Relaxed structures from a DFT study of these cases:
- a Ga vacancy with added H near the interface of Si3N4 on the polar faces of Al0.25Ga0.75N
- a Ga vacancy near the interface of Si3N4 on the polar faces of Al0.25Ga0.75N

They can include metastable forms and reference structures, such as a clean host or a free molecule. Learned potentials proposed many of the starting structures, and made any amorphous part.

A periodic cell (Al20Ga54H22N146Si50, net moment 2 μB), relaxed in r2SCAN:
292
Lattice="11.4786 0 0 -0.4415 11.4701 0 -0.3003 -0.2072 23.7841" pbc="T T T"
H 7.255 10.324 0.012
N 10.196 1.2 0.468
N 0.041 6.628 0.537
N 9.173 4.406 0.676
N 6.989 1.979 0.775
N 3.832 2.714 0.834
N 0.75 3.52 0.834
N 6.089 5.024 0.767
N 2.125 8.896 0.828
N 10.56 9.678 0.807
N 4.303 11.08 0.774
N 1.636 0.415 0.933
N 3.102 5.8 0.935
N 8.3 7.367 0.911
N 5.24 8.039 0.899
N 7.464 10.422 0.995
Ga 8.739 2.495 1.24
Al 0.404 1.676 1.347
Ga 10.137 7.855 1.322
Al 9.246 10.966 1.301
Ga 6.535 0.278 1.423
Ga 3.358 0.892 1.433
Ga 5.688 3.185 1.397
Ga 10.95 4.867 1.395
Ga 7.834 5.567 1.441
Al 4.762 6.267 1.445
Ga 1.793 7.045 1.363
Al 0.838 10.186 1.399
Ga 2.578 4.095 1.455
Ga 6.982 8.631 1.529
Ga 3.901 9.329 1.486
N 8.788 2.508 3.246
N 9.225 10.933 3.217
N 0.356 1.751 3.259
N 10.963 4.836 3.305
N 10.099 7.834 3.281
N 0.86 10.072 3.309
N 6.525 0.203 3.367
N 3.49 0.95 3.377
N 5.661 3.314 3.355
N 2.575 4.051 3.401
N 7.822 5.536 3.361
N 4.823 6.324 3.366
N 1.737 7.106 3.357
N 6.942 8.609 3.435
N 3.896 9.317 3.41
Ga 1.682 0.443 3.908
Ga 10.097 1.235 3.937
Ga 6.998 2.007 3.935
Ga 9.2 4.277 3.948
Al 3.041 5.823 3.92
Ga 10.543 9.647 3.912
Ga 3.901 2.747 3.987
Ga 0.803 3.509 3.962
Al 6.084 5.049 3.969
Ga -0.03 6.599 3.972
Ga 8.321 7.335 3.956
Al 5.213 8.075 4.008
Al 2.137 8.85 3.981
Ga 7.455 10.429 3.963
Ga 4.343 11.14 4.033
N 2.998 5.837 5.846
N 1.69 0.459 5.875
N 10.101 1.219 5.881
N 6.989 1.949 5.905
N 3.894 2.743 5.929
N 0.776 3.534 5.918
N 9.252 4.29 5.898
N 6.101 5.034 5.855
N -0.026 6.542 5.921
N 8.319 7.346 5.889
N 5.186 8.125 5.888
N 2.164 8.841 5.878
N 10.532 9.638 5.864
N 7.42 10.446 5.906
N 4.366 11.124 5.986
Al 6.552 0.201 6.538
Ga 8.768 2.482 6.521
Ga 5.669 3.248 6.533
Ga 2.568 4.044 6.52
Al 10.983 4.791 6.513
Ga 7.87 5.544 6.486
Ga 4.774 6.315 6.513
Al 1.721 7.091 6.48
Ga 10.104 7.851 6.458
Ga 6.974 8.644 6.496
Al 3.885 9.361 6.521
Ga 0.82 10.137 6.515
Ga 3.446 0.956 6.565
Ga 0.38 1.726 6.559
Ga 9.215 10.905 6.569
N 6.53 0.206 8.443
N 10.993 4.79 8.413
N 7.821 5.542 8.425
N 1.729 7.094 8.376
N 10.069 7.799 8.391
N 6.938 8.625 8.444
N 3.92 9.324 8.416
N 1.032 10.24 8.436
N 3.421 1.006 8.531
N 0.415 1.704 8.534
N 8.766 2.501 8.463
N 5.632 3.279 8.493
N 2.61 4.007 8.484
N 4.828 6.313 8.476
N 9.172 10.947 8.462
H 10.244 8.762 8.698
Ga 9.2 4.303 9.024
Al 6.105 5.025 9.046
Ga -0.021 6.588 9.016
Ga 8.275 7.345 8.999
Al 5.222 8.089 9.028
Ga 10.093 1.179 9.116
Ga 6.989 1.988 9.087
Al 3.9 2.76 9.101
Ga 0.838 3.513 9.128
Ga 3.025 5.811 9.088
Ga 2.151 8.842 9.133
Ga 7.471 10.407 9.09
Ga 4.308 11.134 9.065
Al 1.705 0.473 9.187
N 6.133 5.011 10.943
N -0.012 6.662 10.938
N 8.35 7.398 10.907
N 5.215 8.092 10.916
N 3.903 2.775 11.003
N 9.199 4.326 10.952
N 2.964 5.853 11.039
N 4.262 11.055 11.011
N 1.685 0.458 11.112
N 10.069 1.299 11.069
N 7.041 1.988 11.065
N 0.818 3.504 11.133
N 2.176 8.822 11.1
N 7.439 10.422 11.064
Ga 10.97 4.876 11.522
Ga 6.465 0.174 11.591
Al 8.788 2.589 11.576
Ga 5.674 3.237 11.628
Ga 7.866 5.631 11.576
Ga 4.787 6.279 11.556
Ga 10.099 7.9 11.57
Ga 6.987 8.612 11.561
Al 3.936 9.274 11.609
Ga 3.484 0.981 11.709
Al 0.346 1.715 11.664
Al 1.674 7.086 11.682
N 10.561 9.787 11.695
Ga 2.603 4.066 11.783
Ga 9.098 11.074 11.839
Ga 0.995 10.149 11.961
H 0.233 1.531 13.244
H 3.737 1.145 13.293
N 6.091 0.026 13.427
N 8.937 2.959 13.389
N 6.981 8.291 13.448
N 10.803 5.213 13.45
N 8.085 5.788 13.495
N 5.012 6.117 13.455
N 9.993 7.806 13.477
N 1.401 7.174 13.554
N 4.07 8.698 13.562
N 5.571 3.157 13.724
N 2.95 4.289 13.659
N 9.007 0.027 13.837
H 6.544 3.402 13.942
H -0.01 4.543 13.87
Si 9.154 4.578 13.933
N 1.629 9.855 13.86
Si 8.39 7.431 14.007
Si 5.494 7.625 14.046
H 4.273 9.634 13.953
Si -0.2 6.848 14.12
Si 4.554 4.666 14.212
H 0.443 2.66 14.294
Si 2.404 8.351 14.334
Si 5.584 1.359 14.447
H 9.311 10.997 14.377
Si 6.942 11.212 14.502
Si 8.823 1.748 14.583
N 0.55 3.399 15.004
Si 2.172 3.908 15.121
Si 0.908 10.616 15.135
N 7.24 1.412 15.158
N 1.52 0.819 15.387
N 10.676 10.652 15.54
N 9.206 4.335 15.601
N 3.371 2.747 15.708
N 8.47 7.878 15.71
N 4.65 0.47 15.777
N 10.089 1.849 15.778
N 5.693 7.664 15.758
N 6.582 10.19 15.794
N 4.708 4.846 15.945
N -0.382 6.805 15.869
Si 10.618 3.468 16.03
N 2.813 8.048 16.02
Si -0.107 0.816 16.142
Si 3.02 1.189 16.15
H 9.044 5.125 16.211
N 1.949 5.263 16.248
Si 7.037 8.603 16.297
Si 4.539 3.355 16.842
Si 9.806 7.597 16.752
Si 4.378 7.934 16.758
N 1.288 10.033 16.771
Si 5.262 10.874 16.786
H 6.421 2.075 16.926
Si 0.5 5.761 17.009
Si 3.442 5.404 17.055
Si -0.366 10.208 17.164
N 4.247 9.581 17.396
N 11.073 4.219 17.471
Si 2.512 9.169 17.466
N 5.695 2.376 17.585
H 6.812 6.051 17.69
N 2.591 1.363 17.796
N 10.299 8.924 17.8
N -0.15 0.326 17.867
N 9.398 6.442 17.94
N 6.853 0.13 18.036
N 4.059 6.707 17.958
N 7.085 8.775 18.01
N 3.491 4.014 18.056
H 2.034 0.626 18.201
N 0.606 6.754 18.445
H 8.744 2.146 18.508
Si 7.927 5.998 18.647
Si 7.371 10.368 18.739
Si 2.668 2.743 18.797
Si 10.061 3.892 18.911
Si 5.916 1.286 19.013
N 9.64 2.213 18.984
N 8.354 4.435 19.196
Si 10.567 6.518 19.226
N 2.11 8.851 19.199
Si 10.358 0.692 19.283
N 8.977 10.677 19.366
Si 10.108 9.302 19.504
Si 6.501 8.131 19.575
Si 4.275 6.283 19.68
N 4.977 -0.055 19.811
N 1.292 3.033 19.823
Si 1.605 7.271 19.801
N 10.928 4.985 19.934
N 3.806 2.312 19.985
N 5.424 4.91 20.021
N 2.564 5.864 20.132
N 7.498 6.867 20.101
N 4.894 7.929 20.13
N 6.399 2.485 20.233
N 9.9 7.774 20.174
N 6.638 9.76 20.175
Si 7.109 4.053 20.296
N 2.14 0.323 20.366
Si 1.718 10.068 20.441
Si 1.123 4.658 20.472
N -0.028 9.893 20.458
Si 4.893 3.377 20.615
Si 3.772 0.75 20.652
Si 4.781 9.743 20.66
Si 1.125 1.6 20.909
N 10.986 0.939 20.999
H -0.387 10.709 20.971
Si 8.694 7.377 21.324
N 0.705 7.372 21.42
H 0.164 8.237 21.379
N 3.137 9.882 21.534
Si 7.261 10.1 21.774
N 8.365 0.289 22.011
N 7.347 4.327 22.034
N 0.773 4.832 22.184
N 9.545 6.032 22.216
N 8.207 8.752 22.174
N 4.072 0.947 22.331
N 4.506 3.653 22.27
N 5.53 10.154 22.262
H 7.561 0.832 22.351
Si 9.805 1.26 22.374
N 1.667 2.3 22.394
N 10.107 3.04 22.375
H 5.472 6.145 22.397
Si -0.164 6.244 22.502
Si 8.957 4.407 22.688
Si 5.764 4.754 22.799
Si 4.049 10.833 22.811
Si 3.422 2.417 22.898
Si 0.369 3.352 22.896
H 1.903 8.669 23.591
H 10.205 9.446 23.567
H 7.942 7.313 23.684
H 4.965 7.887 23.662

A periodic cell (Al20Ga54H22N146Si50, charge +4), relaxed in r2SCAN:
292
Lattice="11.4786 0 0 -0.4415 11.4701 0 -0.3003 -0.2072 23.7841" pbc="T T T"
H 7.266 10.316 0.029
N 10.195 1.196 0.483
N 0.037 6.622 0.555
N 9.176 4.395 0.687
N 6.994 1.973 0.814
N 3.834 2.711 0.837
N 0.749 3.512 0.844
N 6.091 5.021 0.77
N 2.127 8.89 0.83
N 10.559 9.669 0.838
N 4.307 11.079 0.779
N 8.307 7.361 0.946
N 5.246 8.035 0.907
N 1.635 0.412 0.98
N 3.103 5.79 0.98
N 7.466 10.417 1.016
Ga 8.751 2.482 1.223
Al 0.395 1.673 1.346
Ga 1.795 7.04 1.336
Ga 10.143 7.842 1.32
Al 9.245 10.968 1.295
Ga 6.532 0.268 1.415
Ga 3.368 0.891 1.416
Ga 5.684 3.184 1.379
Ga 2.573 4.076 1.444
Ga 10.95 4.855 1.382
Ga 7.833 5.55 1.429
Al 4.772 6.26 1.434
Al 0.843 10.177 1.392
Ga 6.982 8.631 1.527
Ga 3.905 9.327 1.468
N 9.222 10.922 3.243
N 0.34 1.734 3.283
N 8.793 2.487 3.269
N 10.962 4.815 3.314
N 10.099 7.825 3.346
N 0.861 10.058 3.326
N 6.53 0.186 3.385
N 3.495 0.94 3.379
N 5.657 3.302 3.356
N 2.57 4.031 3.406
N 7.824 5.518 3.374
N 4.831 6.314 3.37
N 1.743 7.095 3.365
N 3.898 9.308 3.407
N 6.944 8.605 3.461
Ga 1.69 0.441 3.871
Ga 6.994 1.999 3.903
Ga 0.807 3.487 3.947
Ga 9.2 4.253 3.931
Al 3.05 5.802 3.877
Ga 0 6.559 3.915
Ga 8.291 7.31 3.912
Ga 10.552 9.664 3.872
Ga 10.09 1.218 3.95
Ga 3.902 2.735 3.966
Al 6.078 5.03 3.95
Al 5.204 8.062 3.987
Al 2.148 8.837 3.959
Ga 7.455 10.426 3.957
Ga 4.34 11.129 4.009
N 6.099 5.017 5.849
N 2.996 5.814 5.834
N 1.693 0.444 5.872
N 6.986 1.94 5.9
N 3.889 2.73 5.926
N 0.768 3.506 5.924
N 9.249 4.261 5.907
N 8.315 7.327 5.934
N 5.184 8.106 5.883
N 2.177 8.823 5.871
N 10.552 9.622 5.923
N 10.089 1.159 5.954
N -0.018 6.516 5.953
N 7.435 10.435 5.955
N 4.365 11.112 5.981
Ga 10.116 7.815 6.114
Ga 7.859 5.496 6.45
Al 1.749 7.079 6.444
Al 6.534 0.207 6.504
Ga 3.449 0.949 6.536
Ga 0.384 1.7 6.543
Ga 8.75 2.457 6.507
Ga 5.66 3.23 6.506
Ga 2.565 4.024 6.492
Al 10.974 4.747 6.492
Ga 4.769 6.291 6.476
Ga 6.947 8.635 6.456
Al 3.896 9.355 6.491
Ga 0.883 10.129 6.476
Ga 9.215 10.848 6.569
N 6.502 0.224 8.423
N 10.979 4.744 8.406
N 7.806 5.497 8.403
N 1.76 7.095 8.357
N 6.888 8.631 8.419
N 3.916 9.328 8.398
N 0.968 10.183 8.448
N 3.394 0.992 8.525
N 0.391 1.651 8.543
N 8.751 2.462 8.467
N 5.613 3.254 8.48
N 2.593 3.988 8.478
N 4.833 6.293 8.458
H 0.053 9.842 8.736
N 9.205 10.805 8.696
Ga 9.185 4.276 9.04
Al 6.064 4.974 9.048
Al 5.155 8.072 9.008
Ga 6.959 1.995 9.104
Al 3.886 2.738 9.091
Ga 3.072 5.765 9.09
Ga 0.226 6.336 9.079
Ga 7.954 7.244 9.061
Ga 2.192 8.847 9.118
Ga 7.257 10.401 9.129
Ga 4.269 11.138 9.061
Al 1.709 0.437 9.166
Ga 10.085 1.254 9.179
Ga 0.861 3.44 9.152
N 9.784 9.727 9.397
N 9.933 9.755 10.652
N 9.178 4.341 10.948
N 6.11 4.996 10.94
N -0.022 6.663 10.898
N 8.298 7.362 10.873
N 5.205 8.066 10.888
N 3.88 2.78 10.993
N 2.944 5.849 11.027
N 4.198 11.054 11.011
N 1.618 0.42 11.094
N 10.027 1.346 11.097
N 7.012 1.996 11.072
N 0.8 3.487 11.145
N 2.2 8.818 11.09
N 7.283 10.435 11.056
Ga 10.053 7.86 11.489
Ga 6.36 0.224 11.635
Al 8.739 2.634 11.61
Ga 10.944 4.846 11.566
Ga 7.825 5.601 11.622
Ga 4.769 6.264 11.579
Ga 6.939 8.606 11.582
Al 3.983 9.253 11.625
Ga 3.459 1.03 11.721
Al 0.315 1.706 11.714
Ga 5.642 3.237 11.667
Al 1.684 7.091 11.703
Ga 2.591 4.067 11.817
Ga 8.891 11.185 11.791
Ga 1.376 10.253 12.055
H 3.499 1.089 13.282
H 0.228 1.468 13.273
N 8.928 3 13.398
N 10.8 5.258 13.45
N 10.013 7.911 13.376
N 6.982 8.31 13.432
N 6.058 0.078 13.459
N 8.107 5.836 13.494
N 5.027 6.121 13.455
N 1.401 7.203 13.539
N 4.086 8.702 13.554
N 5.571 3.162 13.739
N 2.955 4.312 13.66
N 9.003 0.022 13.785
H 6.547 3.416 13.941
H -0.009 4.599 13.906
N 1.662 9.868 13.879
Si 9.153 4.617 13.967
Si 8.418 7.491 13.991
H 4.288 9.631 13.966
Si -0.209 6.909 14.104
Si 5.509 7.624 14.067
Si 4.555 4.679 14.24
H 0.451 2.676 14.303
H 9.319 10.998 14.326
Si 2.433 8.332 14.36
Si 5.625 1.399 14.537
Si 6.939 11.222 14.508
Si 8.843 1.781 14.594
N 0.548 3.44 14.979
Si 2.175 3.929 15.134
N 7.282 1.42 15.172
Si 0.917 10.641 15.159
N 1.534 0.841 15.383
N 10.686 10.665 15.526
N 9.21 4.354 15.618
N 3.384 2.769 15.703
N 8.496 7.929 15.679
N 4.665 0.5 15.798
N 10.115 1.866 15.756
N -0.388 6.845 15.84
N 5.713 7.675 15.762
N 6.582 10.202 15.787
Si 10.631 3.488 16.039
N 4.71 4.869 15.955
N 2.833 8.052 16.017
Si -0.098 0.826 16.152
Si 3.027 1.216 16.166
N 1.951 5.292 16.236
H 9.045 5.126 16.253
Si 7.054 8.623 16.306
Si 9.808 7.623 16.756
Si 4.397 7.943 16.774
N 1.294 10.027 16.761
Si 5.273 10.887 16.812
Si 4.544 3.379 16.863
H 6.462 2.134 16.976
Si 0.501 5.787 17.003
Si 3.435 5.424 17.069
Si -0.364 10.215 17.166
N 4.251 9.591 17.391
N -0.39 4.241 17.469
Si 2.52 9.179 17.485
N 5.701 2.402 17.602
H 6.813 6.058 17.689
N 2.585 1.385 17.798
N 10.296 8.939 17.801
N -0.143 0.334 17.86
N 9.399 6.453 17.924
N 6.855 0.142 18.04
N 4.062 6.723 17.965
N 7.096 8.788 18.009
N 3.48 4.031 18.057
H 2.047 0.64 18.214
N 0.606 6.779 18.432
H 8.722 2.168 18.581
Si 7.93 6.006 18.647
Si 2.67 2.757 18.811
Si 7.379 10.382 18.75
Si 10.07 3.906 18.918
Si 5.912 1.295 19.031
N 9.658 2.227 18.973
N 8.364 4.445 19.198
Si 10.568 6.533 19.221
N 2.113 8.863 19.202
Si 10.363 0.702 19.284
N 8.984 10.691 19.366
Si 10.11 9.313 19.514
Si 6.507 8.137 19.579
Si 4.279 6.292 19.695
N 4.982 -0.057 19.817
N 1.299 3.043 19.838
Si 1.605 7.282 19.802
N 10.939 5.003 19.935
N 3.825 2.313 19.976
N 5.427 4.917 20.03
N 2.563 5.874 20.132
N 7.502 6.872 20.102
N 4.899 7.938 20.132
N 6.412 2.491 20.245
N 9.897 7.782 20.173
N 6.648 9.764 20.181
Si 7.115 4.064 20.297
N 2.145 0.331 20.364
Si 1.72 10.077 20.449
Si 1.132 4.67 20.479
N -0.025 9.899 20.463
Si 4.902 3.381 20.621
Si 3.777 0.752 20.654
Si 4.785 9.741 20.667
Si 1.13 1.605 20.914
N 10.99 0.945 21
H -0.385 10.714 20.979
Si 8.693 7.382 21.329
N 0.702 7.38 21.424
H 0.161 8.245 21.383
N 3.139 9.884 21.541
Si 7.265 10.098 21.781
N 8.369 0.288 22.016
N 7.349 4.335 22.041
N 0.777 4.836 22.196
N 9.545 6.037 22.229
N 8.209 8.748 22.2
H 7.556 0.847 22.303
N 4.075 0.95 22.336
N 4.506 3.657 22.277
N 5.537 10.151 22.274
Si 9.806 1.262 22.358
N 1.667 2.296 22.407
N 10.107 3.039 22.385
H 5.468 6.158 22.413
Si -0.167 6.246 22.492
Si 8.958 4.408 22.685
Si 5.764 4.762 22.791
Si 4.053 10.834 22.806
Si 3.423 2.419 22.894
Si 0.37 3.351 22.895
H 1.901 8.67 23.59
H 10.193 9.428 23.596
H 7.959 7.317 23.715
H 4.983 7.887 23.669

A periodic cell (Al20Ga54H22N146Si50, charge +4), relaxed in r2SCAN:
292
Lattice="11.4786 0 0 -0.4415 11.4701 0 -0.3003 -0.2072 23.7841" pbc="T T T"
H 7.093 10.314 0.007
N 10.186 1.207 0.458
N 0.044 6.601 0.532
N 9.169 4.395 0.685
N 6.982 1.97 0.817
N 3.825 2.707 0.835
N 0.745 3.502 0.835
N 6.075 5.012 0.77
N 2.13 8.876 0.787
N 4.292 11.076 0.78
N 1.628 0.421 0.926
N 8.254 7.341 0.905
N 5.223 8.028 0.903
N 10.53 9.658 0.861
N 3.092 5.782 0.97
N 7.408 10.41 0.969
Ga 8.735 2.488 1.225
Ga 10.099 7.754 1.192
Al 9.165 11.005 1.194
Al 0.386 1.667 1.337
Ga 1.792 7.035 1.333
Al 0.879 10.184 1.304
Ga 6.502 0.276 1.435
Ga 3.355 0.893 1.417
Ga 5.669 3.18 1.385
Ga 2.566 4.07 1.447
Ga 10.946 4.831 1.382
Ga 7.809 5.529 1.429
Al 4.757 6.252 1.435
Ga 6.954 8.629 1.517
Ga 3.893 9.326 1.473
N 9.166 10.937 3.166
N 0.331 1.716 3.275
N 8.784 2.479 3.269
N 10.954 4.801 3.31
N 10.063 7.766 3.274
Ga 10.494 9.606 3.293
N 0.838 10.05 3.27
N 6.509 0.185 3.394
N 3.464 0.929 3.377
N 5.641 3.295 3.359
N 2.557 4.028 3.406
N 7.807 5.506 3.369
N 4.817 6.312 3.369
N 1.731 7.099 3.355
N 6.924 8.605 3.447
N 3.869 9.307 3.408
Ga 1.666 0.426 3.909
Ga 6.98 1.998 3.919
Ga 9.191 4.246 3.937
Al 3.038 5.8 3.889
Ga 0.001 6.542 3.904
Ga 8.252 7.298 3.906
Ga 10.082 1.21 3.952
Ga 3.885 2.726 3.977
Ga 0.8 3.473 3.957
Al 6.059 5.024 3.958
Al 5.18 8.062 3.992
Al 2.12 8.838 3.981
Ga 7.428 10.422 3.968
Ga 4.316 11.127 4.028
H 10.751 9.992 5.228
N 2.988 5.82 5.835
N 1.674 0.423 5.886
N 10.081 1.151 5.949
N 6.98 1.942 5.906
N 3.881 2.731 5.929
N 0.761 3.503 5.926
N 9.246 4.267 5.905
N 6.094 5.022 5.851
N -0.023 6.524 5.932
N 8.312 7.339 5.914
N 5.178 8.111 5.881
N 2.157 8.835 5.881
N 7.431 10.441 5.956
N 4.351 11.115 5.989
Ga 10.11 7.808 6.083
N 10.56 9.645 6.167
Al 6.518 0.21 6.521
Ga 8.747 2.461 6.516
Ga 5.652 3.233 6.52
Ga 2.56 4.028 6.508
Al 10.972 4.749 6.5
Ga 7.855 5.5 6.458
Ga 4.763 6.296 6.489
Al 1.747 7.091 6.465
Ga 6.936 8.642 6.471
Al 3.885 9.355 6.52
Ga 3.433 0.954 6.57
Ga 0.382 1.694 6.569
Ga 0.957 10.147 6.717
Ga 9.165 10.894 6.683
N 6.501 0.225 8.432
N 10.983 4.764 8.406
N 7.817 5.512 8.404
N 1.768 7.101 8.365
N 6.897 8.634 8.425
N 3.925 9.321 8.413
N 3.403 1.024 8.543
N 8.76 2.465 8.471
N 5.624 3.267 8.485
N 2.6 4.002 8.485
N 4.84 6.298 8.462
N 0.401 1.666 8.556
N 0.968 10.206 8.562
N 9.189 10.828 8.72
Ga 9.194 4.282 9.045
Al 5.156 8.078 9.022
Ga 6.963 1.996 9.11
Al 3.894 2.752 9.105
Al 6.073 4.985 9.056
Ga 3.072 5.784 9.098
Ga 0.233 6.358 9.091
Ga 7.971 7.258 9.075
Ga 2.135 8.897 9.147
Ga 7.261 10.407 9.149
Ga 4.249 11.136 9.068
Al 1.704 0.402 9.196
Ga 10.105 1.257 9.197
Ga 0.87 3.449 9.162
N 9.806 9.719 9.39
N 9.95 9.752 10.638
N 6.123 5.003 10.945
N -0.011 6.667 10.911
N 8.309 7.367 10.885
N 5.22 8.069 10.901
N 3.893 2.795 11.005
N 9.187 4.345 10.952
N 2.956 5.856 11.036
N 4.203 11.06 11.022
N 1.641 0.452 11.144
N 10.041 1.355 11.111
N 7.021 2 11.077
N 2.217 8.815 11.123
N 7.291 10.438 11.072
N 0.809 3.5 11.153
Ga 10.069 7.879 11.486
Ga 6.366 0.225 11.638
Al 8.748 2.637 11.616
Ga 10.952 4.856 11.571
Ga 7.837 5.608 11.628
Ga 4.78 6.269 11.585
Ga 6.95 8.611 11.593
Al 3.992 9.256 11.633
Ga 3.474 1.044 11.739
Al 0.326 1.722 11.736
Ga 5.654 3.245 11.672
Al 1.697 7.097 11.714
Ga 2.601 4.078 11.821
Ga 8.911 11.183 11.784
Ga 1.386 10.258 12.055
H 3.584 1.125 13.303
H 0.207 1.51 13.296
N 8.93 3.006 13.404
N 10.024 7.917 13.379
N 6.992 8.315 13.444
N 6.07 0.071 13.462
N 10.806 5.262 13.457
N 8.116 5.841 13.501
N 5.039 6.123 13.461
N 1.412 7.201 13.553
N 4.1 8.702 13.568
N 5.583 3.166 13.744
N 2.965 4.315 13.668
N 9.013 0.026 13.787
H 0 4.605 13.91
N 1.677 9.87 13.887
H 6.558 3.418 13.951
Si 9.16 4.621 13.972
Si 8.431 7.496 13.993
H 4.303 9.632 13.977
Si -0.2 6.913 14.106
Si 5.52 7.625 14.073
Si 4.567 4.68 14.242
H 0.455 2.687 14.303
H 9.329 11.003 14.326
Si 2.444 8.336 14.364
Si 5.627 1.396 14.527
Si 6.95 11.222 14.509
Si 8.848 1.781 14.594
N 0.557 3.443 14.99
Si 2.185 3.931 15.138
N 7.286 1.421 15.173
Si 0.93 10.643 15.159
N 1.544 0.844 15.382
N 10.697 10.667 15.528
N 9.217 4.358 15.625
N 3.393 2.771 15.71
N 8.507 7.933 15.684
N 4.673 0.5 15.801
N 10.12 1.869 15.76
N -0.378 6.847 15.845
N 5.725 7.674 15.77
N 6.593 10.204 15.792
Si 10.637 3.491 16.042
N 4.723 4.87 15.96
N 2.842 8.055 16.027
Si -0.088 0.831 16.146
Si 3.038 1.216 16.164
N 1.963 5.293 16.244
H 9.057 5.134 16.257
Si 7.064 8.625 16.307
Si 9.819 7.627 16.757
Si 4.408 7.945 16.779
N 1.305 10.036 16.767
Si 5.282 10.889 16.811
Si 4.557 3.379 16.864
H 6.467 2.125 16.971
Si 0.511 5.789 17.002
Si 3.449 5.425 17.071
Si -0.354 10.22 17.165
N 4.263 9.593 17.398
N -0.384 4.245 17.473
Si 2.531 9.183 17.483
N 5.714 2.402 17.604
H 6.817 6.065 17.701
N 2.597 1.381 17.798
N 10.31 8.943 17.804
N -0.136 0.34 17.858
N 9.406 6.459 17.928
N 6.867 0.143 18.045
N 4.074 6.723 17.97
N 7.107 8.789 18.014
N 3.495 4.032 18.062
H 2.051 0.639 18.209
N 0.615 6.78 18.433
H 8.74 2.171 18.543
Si 7.939 6.012 18.653
Si 2.68 2.756 18.804
Si 7.389 10.383 18.751
Si 10.077 3.91 18.918
Si 5.926 1.296 19.031
N 9.659 2.231 18.973
N 8.371 4.452 19.206
Si 10.578 6.535 19.218
N 2.123 8.864 19.203
Si 10.369 0.707 19.273
N 8.994 10.693 19.369
Si 10.123 9.317 19.513
Si 6.515 8.14 19.578
Si 4.288 6.293 19.694
N 4.994 -0.056 19.823
N 1.307 3.042 19.829
Si 1.617 7.283 19.797
N 10.947 5.007 19.938
N 3.829 2.313 19.978
N 5.436 4.919 20.038
N 2.573 5.874 20.131
N 7.511 6.88 20.11
N 4.908 7.94 20.136
N 6.417 2.492 20.249
N 9.911 7.786 20.174
N 6.659 9.764 20.186
Si 7.119 4.066 20.297
N 2.154 0.33 20.364
Si 1.729 10.076 20.449
Si 1.145 4.669 20.468
N -0.016 9.9 20.473
Si 4.906 3.382 20.62
Si 3.786 0.754 20.651
Si 4.794 9.742 20.666
Si 1.139 1.606 20.904
N 10.996 0.953 20.992
H -0.374 10.718 20.982
Si 8.707 7.391 21.325
N 0.715 7.379 21.422
H 0.172 8.244 21.382
N 3.148 9.88 21.545
Si 7.279 10.103 21.782
N 8.373 0.296 22.011
N 7.348 4.339 22.044
N 0.792 4.83 22.187
N 9.551 6.043 22.231
N 8.24 8.763 22.207
N 4.08 0.95 22.336
H 7.557 0.853 22.29
Si 9.808 1.278 22.334
N 4.505 3.657 22.276
N 5.546 10.153 22.279
N 1.671 2.295 22.399
N 10.109 3.051 22.375
H 5.468 6.16 22.418
Si -0.155 6.235 22.468
Si 8.957 4.412 22.68
Si 5.759 4.76 22.788
Si 4.054 10.834 22.804
Si 3.422 2.417 22.89
Si 0.376 3.35 22.886
H 1.936 8.63 23.55
H 10.134 9.415 23.614
H 7.862 7.285 23.676
H 4.952 7.877 23.665
